{"compound": "α-aluminum oxide", "space_group": "R-3c", "system": "Si substituting for Al neighboring the Al vacancy, charge +1, spin 3/2, about C3 symmetry, nucleus: O with 4 Al at 1.85 to 2.03 Å, 2.74 Å from the atom with the most spin, mean of 3 alike", "method": "PBEsol on HSE06 geometries", "remark": "the ground state is unsure", "Fermi contact hyperfine coupling a_iso of ¹⁷O [MHz]": -0.54, "¹⁷O anisotropic HFCC A_aniso (A∥ = A_iso + 2A_aniso) [MHz]": -1.65, "¹⁷O quadrupole coupling constant [MHz]": 1.65, "net spin within the atom's Voronoi cell [electrons]": 0.032}
{"compound": "alpha-quartz SiO2", "space_group": "P3221", "system": "C on Si's site next to Ge on Si's site, charge -1, spin 1/2, about C1 symmetry, nucleus: O with 1 Si at 1.60 Å and 1 Ge at 1.90 Å, 1.9 Å from the atom with the most spin", "method": "r2SCAN on HSE06 geometries", "remark": "this charge is never the stable one; in a test radical the isotropic part was over 25% off the all-electron value", "Fermi contact hyperfine coupling a_iso of ¹⁷O [MHz]": -121, "¹⁷O anisotropic HFCC A_aniso (A∥ = A_iso + 2A_aniso) [MHz]": -30.7}
{"compound": "ferroelectric orthorhombic hafnia", "system": "O self-interstitial, charge +1, spin 1/2, about C1 symmetry, nucleus: O with 4 Hf at 2.13 to 2.30 Å, 2.54 Å from the atom with the most spin", "method": "PBEsol on HSE06 geometries", "remark": "this charge is never the stable one; the electron may be partly the host's own", "Fermi contact hyperfine coupling a_iso of ¹⁷O [MHz]": -3.37, "¹⁷O anisotropic HFCC A_aniso (A∥ = A_iso + 2A_aniso) [MHz]": -3.54, "¹⁷O quadrupole coupling constant [MHz]": -1.18, "net spin within the atom's Voronoi cell [electrons]": 0.020}
{"compound": "wurtzite zinc(II) oxide", "space_group": "P63mc", "system": "Cu substituting for Zn neighboring the Zn vacancy, charge +1, spin 2, about C1 symmetry, nucleus: O with 1 Cu at 1.82 Å and 2 Zn at 1.95 Å, 1.82 Å from the atom with the most spin", "method": "DD-PBE0 on HSE06 geometries", "remark": "the ground state is unsure; sensitive to the k-mesh", "Fermi contact hyperfine coupling a_iso of ¹⁷O [MHz]": -8.24, "¹⁷O anisotropic HFCC A_aniso (A∥ = A_iso + 2A_aniso) [MHz]": -13.9, "¹⁷O quadrupole coupling constant [MHz]": -5.21, "net spin within the atom's Voronoi cell [electrons]": 0.407}
{"compound": "C-type yttria", "system": "O vacancy, charge -1, spin 1/2, about C1 symmetry, nucleus: O with 4 Y at 2.21 to 2.33 Å, 2.33 Å from the atom with the most spin", "method": "r2SCAN on HSE06 geometries", "remark": "in a test radical the isotropic part was over 25% off the all-electron value", "Fermi contact hyperfine coupling a_iso of ¹⁷O [MHz]": -10.6, "¹⁷O anisotropic HFCC A_aniso (A∥ = A_iso + 2A_aniso) [MHz]": -2.82}
{"compound": "HfZrO4", "space_group": "Pc", "system": "Ti on Hf's site, polar orthorhombic phase, Hf and Zr in alternate (001) planes, charge -1, spin 1/2, about C1 symmetry, nucleus: O with 2 Zr at 2.12 to 2.24 Å, 1 Ti at 2.14 Å and 1 Hf at 2.21 Å, 2.14 Å from the atom with the most spin", "method": "DD-PBE0 on HSE06 geometries", "Fermi contact hyperfine coupling a_iso of ¹⁷O [MHz]": 2.22, "¹⁷O anisotropic HFCC A_aniso (A∥ = A_iso + 2A_aniso) [MHz]": -1.86, "¹⁷O quadrupole coupling constant [MHz]": -0.76, "net spin within the atom's Voronoi cell [electrons]": 0.016}
{"compound": "beta-Ga2O3", "space_group": "C2/m", "system": "P on O's site, charge 0, spin 1/2, on the O site with 3 Ga at a mean 1.91 Å, about Cs symmetry, nucleus: O with 3 Ga at 1.85 to 1.95 Å, 2.83 Å from the atom with the most spin, mean of 2 alike", "method": "PBEsol on HSE06 geometries", "remark": "this charge is never the stable one", "Fermi contact hyperfine coupling a_iso of ¹⁷O [MHz]": -31.6, "¹⁷O anisotropic HFCC A_aniso (A∥ = A_iso + 2A_aniso) [MHz]": -9.82, "¹⁷O quadrupole coupling constant [MHz]": 5.03, "net spin within the atom's Voronoi cell [electrons]": 0.067}
{"compound": "rutile titania", "system": "Al substituting for Ti, charge 0, spin 1/2, about C1 symmetry, nucleus: O with 3 Ti at 1.90 to 2.02 Å, 2.77 Å from the atom with the most spin, mean of 2 alike", "method": "PBEsol on HSE06 geometries", "Fermi contact hyperfine coupling a_iso of ¹⁷O [MHz]": -3.11, "¹⁷O anisotropic HFCC A_aniso (A∥ = A_iso + 2A_aniso) [MHz]": -5.37, "net spin within the atom's Voronoi cell [electrons]": 0.033}
{"compound": "baddeleyite (zirconium dioxide)", "system": "Ge substituting for Zr, charge +1, spin 1/2, about C1 symmetry, nucleus: O with 3 Zr at 2.14 to 2.21 Å, with the most spin", "method": "DFT-HSE06", "Fermi contact hyperfine coupling a_iso of ¹⁷O [MHz]": -49.7, "¹⁷O anisotropic HFCC A_aniso (A∥ = A_iso + 2A_aniso) [MHz]": -118, "¹⁷O quadrupole coupling constant [MHz]": -12.6, "asymmetry parameter of the electric-field-gradient (EFG) tensor": 0.06, "net spin within the atom's Voronoi cell [electrons]": 0.766, "PAW-sphere s spin population of the atom [electrons]": 0.012}
{"compound": "IGZO", "space_group": "P2/m", "system": "gallium–oxygen divacancy, Ga and Zn ordered in rows, charge 0, spin 1/2, on the O site with 2 Ga and 2 Zn at a mean 1.99 Å, about C1 symmetry, nucleus: O with 3 In at 2.10 to 2.11 Å, 3.1 Å from the atom with the most spin", "method": "DD-PBE0 on HSE06 geometries", "Fermi contact hyperfine coupling a_iso of ¹⁷O [MHz]": -5.82, "¹⁷O anisotropic HFCC A_aniso (A∥ = A_iso + 2A_aniso) [MHz]": -4.53, "¹⁷O quadrupole coupling constant [MHz]": 3.09, "net spin within the atom's Voronoi cell [electrons]": 0.024}
{"compound": "hafnium orthosilicate", "space_group": "I41/amd", "system": "Ge substituting for Hf, charge -1, spin 1/2, about C2v symmetry, nucleus: O with 1 Si at 1.63 Å, 1 Ge at 2.07 Å and 1 Hf at 2.23 Å, 2.07 Å from the atom with the most spin, mean of 2 alike", "method": "PBEsol on HSE06 geometries", "remark": "this charge is never the stable one", "Fermi contact hyperfine coupling a_iso of ¹⁷O [MHz]": -91.4, "¹⁷O anisotropic HFCC A_aniso (A∥ = A_iso + 2A_aniso) [MHz]": -12.4, "net spin within the atom's Voronoi cell [electrons]": 0.084}
{"compound": "magnesia", "space_group": "Fm-3m", "system": "P substituting for O, charge +1, spin 1, about D3d symmetry, nucleus: O with 6 Mg at 2.08 to 2.10 Å, 5.95 Å from the atom with the most spin, mean of 6 alike", "method": "PBEsol on HSE06 geometries", "Fermi contact hyperfine coupling a_iso of ¹⁷O [MHz]": -0.43, "¹⁷O anisotropic HFCC A_aniso (A∥ = A_iso + 2A_aniso) [MHz]": -0.45, "¹⁷O quadrupole coupling constant [MHz]": 0.06, "net spin within the atom's Voronoi cell [electrons]": 0.005}
{"compound": "hexagonal La2O3", "space_group": "P-3m1", "system": "interstitial O, charge -1, spin 1/2, about C2h symmetry, nucleus: O with 6 O at 2.45 to 2.63 Å and 6 La at 2.65 to 2.69 Å, part of the defect and with the most spin", "method": "r2SCAN on HSE06 geometries", "remark": "this charge is never the stable one; in a test radical the isotropic part was over 25% off the all-electron value", "Fermi contact hyperfine coupling a_iso of ¹⁷O [MHz]": -83.3, "¹⁷O anisotropic HFCC A_aniso (A∥ = A_iso + 2A_aniso) [MHz]": -109}
{"compound": "alpha-quartz GeO2", "space_group": "P3121", "system": "N on O's site, charge +1, spin 1, about C1 symmetry, nucleus: O with 2 Ge at 1.74 to 1.75 Å, 3.16 Å from the atom with the most spin", "method": "DD-PBE0 on HSE06 geometries", "remark": "a lower, rearranged state exists", "Fermi contact hyperfine coupling a_iso of ¹⁷O [MHz]": -2.44, "¹⁷O anisotropic HFCC A_aniso (A∥ = A_iso + 2A_aniso) [MHz]": -0.97, "¹⁷O quadrupole coupling constant [MHz]": -7.35, "net spin within the atom's Voronoi cell [electrons]": 0.009}
{"compound": "3C-silicon carbide", "system": "O substituting for C, 3C polytype, charge +1, spin 1/2, about Td symmetry, nucleus: O with 4 Si at 1.99 to 2.02 Å, part of the defect, 1.99 Å from the atom with the most spin", "method": "r2SCAN on HSE06 geometries", "remark": "the cell is far too small for this state; in a test radical the isotropic part was over 25% off the all-electron value", "Fermi contact hyperfine coupling a_iso of ¹⁷O [MHz]": -113, "¹⁷O anisotropic HFCC A_aniso (A∥ = A_iso + 2A_aniso) [MHz]": 0.00}